- Cu(111) (clean) vs. a-SiO2 (4.1 OH nm⁻²), initial uptake of MoO2Br2 with no inhibitor, P_prec = 10 Pa: transition-state theory on r2SCAN+rVV10 (no better than guessing on published processes) (remark: this method missed its lab check on sticking probabilities; first steps on ideal surfaces, not a film's selectivity; one patch of a glass that a learned potential made; the limits are for a further step that takes 1 s or no time; the slab has a lower form; this approach missed its lab check on selectivity) lower bound on the uptake rate on Cu(111) relative to that on SiO2 at 250 °C, as log10 2.2, lower bound on the uptake rate on Cu(111) relative to that on SiO2 at 400 °C, as log10 1.3, lower bound on the uptake rate on Cu(111) relative to that on SiO2 at 550 °C, as log10 -1.0, upper limit of the common logarithm of the uptake rate on Cu(111) divided by that on SiO2, 250 °C 4.6, upper limit of the common logarithm of the uptake rate on Cu(111) divided by that on SiO2, 400 °C 4.7, upper limit of the common logarithm of the uptake rate on Cu(111) divided by that on SiO2, 550 °C 4.7